1. Mo in Im-3m, free-standing 0.47 nm thick (100) film, 3 atomic layers: r²SCAN (remark: magnetic here, unlike the bulk, perhaps spuriously) electronic density of states at the Fermi energy, N(EF) 0.788 states/(eV atom)